First-principles data

When HfSnSi2O7 (C2) is calculated with r²SCAN, the Bader volume averaged over Hf sites is 10.3 Å³, the Bader volume averaged over Sn sites is 19.1 Å³, the Bader volume averaged over Si sites is 2.8 Å³ and the Bader volume averaged over O sites is 14.9 Å³.

When caoxite (CaC<sub>2</sub>O<sub>4</sub>·3H<sub>2</sub>O) is calculated with r2SCAN+rVV10 shifted to the HSE06 gap, the long-wavelength limit of the optical refractive index n<sub>∞</sub> is 1.54, the ε<sub>∞</sub> is 2.38, the index of refraction n for 589 nm light is 1.56, the zero-frequency electronic birefringence Δn(0) is 0.073, the birefringence at 589 nm is 0.078 and the Abbe number is 58.

We ran r²SCAN on Mg4ZnGa2 (R-3m) and found that its Drude plasma frequency is 5.95 eV, its square root of the mean-square Fermi velocity is 8.59 ×10⁵ m/s, its ρ·λ is 12.5 ×10⁻¹⁶ Ω m², its lowest Drude plasma frequency is 5.91 eV, its maximum plasma frequency is 5.97 eV and its resistivity × MFP along the best axis is 12.3 ×10⁻¹⁶ Ω m².

When Ga<sub>3</sub>ZnLa<sub>6</sub> (P2<sub>1</sub>/m, #11) is calculated with r²SCAN, the g(E<sub>F</sub>) is 0.76 per eV per atom.

In the lab, Ta2CuO6 (phase not stated) shows a band gap of 2.4 eV. When Ta<sub>2</sub>CuO<sub>6</sub> (Immm, #71) is calculated with HSE, the computed E<sub>g</sub> (direct) is 3.58 eV and the computed electronic band gap E<sub>g</sub> with SOC included is 3.35 eV.

When V<sub>2</sub>InO<sub>5</sub> (Cmcm, #63) is calculated with r2SCAN+U, the spin polarization P of the electric current is 100 %.

When AcH<sub>3</sub>F<sub>6</sub> (R3m, #160) is calculated with r²SCAN, the electron effective mass in the ab plane is 0.60 m₀ and the electron effective mass m<sub>e</sub>* along the c direction is 0.64 m₀.

We ran r2SCAN+U on rhombohedral WLuBa2O6 (R-3m) and found that its mean atomic volume is 15 A^3/atom.

We ran r2SCAN+rVV10 on BiCa<sub>3</sub>P (Pm-3m, #221) and found that its effective mass of electrons is 0.10 m₀.

We ran r2SCAN + spin-orbit coupling on Mn<sub>2</sub>MgNa<sub>2</sub>O<sub>6</sub> (C2/m, #12) and found that its magnetocrystalline anisotropy constant is 0.11 MJ/m³, its E<sub>MCA</sub> is 0.041 meV per magnetic atom and its spin magnetization μ₀M is 0.59 T.

We ran r2SCAN+rVV10 shifted to the HSE06 gap on AlBaBrCl<sub>4</sub> (C2/m, #12) and found that its long-wavelength limit of the optical refractive index n<sub>∞</sub> is 1.64, its ε<sub>∞</sub> is 2.68, its index of refraction n for 589 nm light is 1.66, its zero-frequency electronic birefringence Δn(0) is 0.062, its birefringence at 589 nm is 0.068 and its Abbe number is 40.

When C<sub>16</sub>H<sub>13</sub>NO<sub>3</sub>S<sub>2</sub> (P2<sub>1</sub>, #4) is calculated with r2SCAN+rVV10, the H–N nearest-neighbor distance is 1.02 Å, the C–H nearest-neighbor distance is 1.08 Å, the C–O nearest-neighbor distance is 1.23 Å, the nearest-neighbour spacing d(C–C) is 1.35 Å, the O–S nearest-neighbor distance is 1.43 Å and the C–S nearest-neighbor distance is 1.71 Å.

When C<sub>16</sub>H<sub>15</sub>N (P2<sub>1</sub>, #4) is calculated with r2SCAN+rVV10, the Bader volume averaged over C sites is 10.9 Å³, the Bader volume averaged over H sites is 6.7 Å³ and the Bader volume averaged over N sites is 13.4 Å³.

When NbHf<sub>3</sub>B<sub>4</sub> (Amm2, #38) is calculated with r²SCAN, the maximum ρλ over the transport axes is 19.7 ×10⁻¹⁶ Ω m².

We ran r2SCAN+rVV10 on MgK<sub>3</sub>Rb<sub>3</sub>Cl<sub>8</sub> (R-3m, #166) and found that its hole eff. mass (ab plane) is 7.4 m₀ and its hole eff. mass (c direction) is 4.7 m₀.

When the 155Gd Mössbauer spectrum of GdSb3O9 (P21/m) is calculated with r²SCAN, the Gd isomer shift relative to the SmPd<sub>3</sub> source is 0.56 mm/s, the quadrupolar coupling constant at the Gd nucleus is 4.26 mm/s, the EFG tensor eigenvalue V<sub>zz</sub> for Gd is 9.68 ×10²¹ V/m² and the Gd-site field-gradient asymmetry parameter is 0.71.

We ran r²SCAN on Na<sub>3</sub>B<sub>7</sub>O<sub>12</sub> (P-1, #2) and found that its 11 component of the elastic stiffness tensor in Voigt notation is 134 GPa, its 12 component of the elastic stiffness tensor in Voigt notation is 40.8 GPa, its 13 component of the elastic stiffness tensor in Voigt notation is 11.9 GPa, its 22 component of the elastic stiffness tensor in Voigt notation is 95.0 GPa, its 23 component of the elastic stiffness tensor in Voigt notation is 24.8 GPa and its 33 component of the elastic stiffness tensor in Voigt notation is 69.4 GPa.

When LuN (Fm-3m, #225) is calculated with r²SCAN, the effective mass of electrons is 0.18 m₀.

When Mo<sub>5</sub>W (C2/m, #12) is calculated with r²SCAN, the bare intraband plasma frequency ħω_p is 8.08 eV, the position of the lowest plasmon resonance is 11.03 eV, the solar absorptance of an opaque sample is 34 %, the daylight transmittance of a 10 nm film is 14 %, the energy width ΔE of the hyperbolic window is 0.00 eV and the mean imaginary dielectric constant ε₂ due to interband transitions at wavelengths of 800 to 2500 nm is 19.

We ran r2SCAN+rVV10 on AlBiSeCl<sub>4</sub> (I-4, #82) and found that its Al–Cl nearest-neighbor distance is 2.12 Å and its Bi–Se nearest-neighbor distance is 2.77 Å.

When Cu<sub>3</sub>Pt<sub>4</sub>B<sub>3</sub> (I-43d, #220) is calculated with r²SCAN, the mean atomic volume is 12 A^3/atom.

When Ca2LaMn2O7 (I4/mmm) is calculated with r2SCAN+U, the average Ca Bader charge is 1.60 e, the average La Bader charge is 2.16 e, the average Mn Bader charge is 1.90 e and the average O Bader charge is -1.31 e.

We ran r²SCAN on CaMg2Cu2Ge2 (R-3m) and found that its CIE 1976 lightness is 73, its CIE a* is 2, its CIELAB b* is -8 and its metric chroma C*<sub>ab</sub> is 8.

We ran r2SCAN+rVV10 on C8H6FKO3 (P21/c) and found that its average K Bader charge is 0.88 e, its average H Bader charge is 0.08 e, its average C Bader charge is 0.39 e, its average O Bader charge is -1.26 e and its average F Bader charge is -0.69 e.

When Ag<sub>3</sub>SbF<sub>12</sub> (P-1, #2) is calculated with r²SCAN, the 44 component of the elastic stiffness tensor in Voigt notation is 7.9 GPa, the 55 component of the elastic stiffness tensor in Voigt notation is 6.8 GPa, the 66 component of the elastic stiffness tensor in Voigt notation is 19.0 GPa, the 14 component of the elastic stiffness tensor in Voigt notation is 1.3 GPa, the 15 component of the elastic stiffness tensor in Voigt notation is -3.2 GPa and the 16 component of the elastic stiffness tensor in Voigt notation is 0.2 GPa.

We ran r²SCAN on Ga<sub>4</sub>Pd<sub>2</sub>Mg<sub>3</sub> (C2/m, #12) and found that its g(E<sub>F</sub>) is 0.24 per eV per atom.

We ran r²SCAN on Sr4Zn6F19 (I23) and found that its compression modulus is 67 GPa.

We ran r²SCAN on In<sub>4</sub>Pt<sub>3</sub>Pd (R3, #146) and found that its n(In 5p) per atom summed over filled states is 2.1 and its barycentre of the filled part of the In 5p band referenced to the Fermi energy is -4.04 eV.

We ran r²SCAN on Fe<sub>3</sub>Ta<sub>7</sub>B<sub>8</sub> (P6/mmm, #191) and found that its Drude plasma frequency is 2.48 eV, its square root of the mean-square Fermi velocity is 3.33 ×10⁵ m/s, its ρ·λ is 29.1 ×10⁻¹⁶ Ω m², its lowest Drude plasma frequency is 2.40 eV, its maximum plasma frequency is 2.62 eV and its resistivity × MFP along the best axis is 25.7 ×10⁻¹⁶ Ω m².

When GeBi<sub>2</sub>Po<sub>4</sub> (R-3m, #166) is calculated with r2SCAN+rVV10, the formation energy from the elements is -0.1 eV atom⁻¹.

When Ge7Si9 (P1) is calculated with HSE, the computed band-gap energy is 1.1 eV.

When the 121Sb Mössbauer effect in YNaCs<sub>2</sub>Sb<sub>2</sub> (Ibam, #72) is calculated with r2SCAN+rVV10, the chemical isomer shift of antimony with respect to InSb is 1.18 mm/s, the quadrupolar coupling constant at the Sb nucleus is -4.38 mm/s, the EFG tensor eigenvalue V<sub>zz</sub> for Sb is 9.99 ×10²¹ V/m² and the Sb-site field-gradient asymmetry parameter is 0.24.